DFT results

S_N (next to 3 Mo and 3 W) in hexagonal ordered W0.25Mo0.75N [P-6m2] (25% S) was studied in DFT-PBEsol, where its density of states within about 0.4 eV of the Fermi energy equals 0.550 states/eV per atom.
The (110) surface of CoN [F-43m] (9.0 Å film) was studied in vdW-DF-cx (remark: doubtful: it includes the strain energy of another functional's geometry), where its surface energy γ equals 1.64 J m-2.
An isolated sheet of ordered Hf0.5Zr0.5S1.25Se0.75 was studied in DFT-PBEsol, where its a equals 3.653 Å, its unit cell dimension b equals 12.64 Å, its ⟨d_NN⟩ equals 2.562 Å, its thickness between the outermost atoms equals 3.284 Å and its average bond length from S to its 3 closest atoms equals 2.539 Å.
monoclinic Ge2N8Si3Zr [C2/m] was studied in DFT (LDA), where its CBM effective mass equals 0.35 m0.